DFT results

| crystal | symmetry | case | functional | remark | result |
|---|---|---|---|---|---|
| monoclinic SnCuInAg | Pm | 4.5 GPa | PBEsol | - | density of states within about 0.2 eV of the Fermi level 0.332 states/eV per atom |
| trigonal Nb₂O₃Se | P3m1 | - | LDA | - | density of states within about 0.2 eV of the Fermi level 1.004 states/eV per atom |
| hexagonal InNi₂ | - | - | optB88-vdW | - | density of states within about 0.2 eV of the Fermi level 0.725 states/eV per atom |
| HfTi2TaSi4 | Pmmm | - | LAK | - | density of states within about 0.2 eV of the Fermi level 0.514 states/eV per atom |
| tetragonal NiCoSi₂ | P4mm | constrained to the PtNiSi₂ lattice | LDA (VWN) | - | density of states within about 0.2 eV of the Fermi level 0.549 states/eV per atom; mean Fermi velocity 3.070 10⁵ m/s |
| orthorhombic NiPtCoMn | Pmmm | - | PBEsol | doubtful | density of states within about 0.2 eV of the Fermi level 1.129 states/eV per atom; mean Fermi velocity 2.536 10⁵ m/s; spin polarisation near the Fermi level 32.71 % |
| tetragonal potassium tetrafluoropalladate(II) (K₂PdF₄) | I4/mmm | biaxial ε∥ = -3%, (001) plane | SCAN | - | density of states within about 0.2 eV of the Fermi level 0.264 states/eV per atom |
| tetragonal Ni₂BaAsP | I4mm | - | PBEsol | - | density of states within about 0.2 eV of the Fermi level 0.752 states/eV per atom |
| rhombohedral ScCuTe₂ | R-3m | - | PBEsol | doubtful | density of states within about 0.2 eV of the Fermi level 0.132 states/eV per atom |
| rhombohedral antimony | R-3m | ε_biax = +2.25% in the (11-20) plane, all other strains zero | PBE | doubtful: the k-mesh, or the interpolation on it, may be too coarse | density of states within about 0.2 eV of the Fermi level 0.065 states/eV per atom |
| WReS2Se2 | - | sheet | LDA | - | density of states within about 0.2 eV of the Fermi level 0.452 states/eV per atom |
| Zr2SiGe | C2/m | - | optB88-vdW | - | density of states within about 0.2 eV of the Fermi level 0.413 states/eV per atom; mean Fermi velocity 3.807 10⁵ m/s |
| Sn2GeSi2 | Imm2 | +2.4% uniaxial strain along [100], other dimensions held | PBEsol | - | density of states within about 0.2 eV of the Fermi level 0.079 states/eV per atom; energy relative to the unstrained cell 4.630 meV/atom; uniaxial stress, positive in tension 2.385 GPa |
| monoclinic Ga₂Fe₃Mn₃ | C2/m | - | PBEsol | - | density of states within about 0.2 eV of the Fermi level 0.916 states/eV per atom; spin polarisation near the Fermi level 2.44 %; largest spin moment on one atom 1.896 μB |
| hexagonal NbMoSe₄ | P-6m2 | - | GFN1-xTB (tight binding) | - | density of states within about 0.2 eV of the Fermi level 0.805 states/eV per atom |
| tetragonal Co₂RuTa | P4/mmm | under +1.8% shear between [110] and [001] | PBE | - | density of states within about 0.2 eV of the Fermi level 1.067 states/eV per atom; mean Fermi velocity 3.142 10⁵ m/s; energy relative to the unstrained cell 2.226 meV/atom; shear stress 3.067 GPa |